Computed values

1. GeSiC (P3m1), -3% uniaxial strain along [0001], other dimensions held: HSE06 hybrid DFT electronic density of states near the Fermi level (within about 0.2 eV) 0.136 states/eV per atom, elastic strain energy 14.34 meV/atom, uniaxial tensile stress (negative in compression) -11.15 GPa
2. WZrSe2Te2 (P2/m): vdW-DF3-opt2 electronic density of states near the Fermi level (within about 0.2 eV) 0.580 states/eV per atom
3. CuAu2SrGe (Imm2): DFT-LDA electronic density of states near the Fermi level (within about 0.2 eV) 0.406 states/eV per atom
4. RhY3Mg3Si2 (P-62m): DFT (PBEsol) electronic density of states near the Fermi level (within about 0.2 eV) 0.514 states/eV per atom, isotropic shear modulus μ (Hill approximation) 51.24 GPa, E_VRH 126.6 GPa, C11 134.8 GPa, C12 40.34 GPa, C13 60.72 GPa
5. BaFe2PAs (I4mm), -1.5% uniaxial strain along [100]: MS-PBEl electronic density of states near the Fermi level (within about 0.2 eV) 0.580 states/eV per atom, elastic strain energy 1.783 meV/atom, uniaxial tensile stress (negative in compression) -1.992 GPa
6. SrPt3Sn2 (P6/mmm): DFT (PBEsol) electronic density of states near the Fermi level (within about 0.2 eV) 0.644 states/eV per atom, isotropic shear modulus μ (Hill approximation) 36.81 GPa, E_VRH 99.97 GPa, C11 136.8 GPa, C12 79.52 GPa, C13 110.0 GPa
7. ZnPt2Zr (Fm-3m): HSE06 hybrid DFT electronic density of states near the Fermi level (within about 0.2 eV) 0.393 states/eV per atom, average Fermi velocity 8.477 10⁵ m/s
8. VTi3C2N2 (R-3m): r2SCAN meta-GGA electronic density of states near the Fermi level (within about 0.2 eV) 0.387 states/eV per atom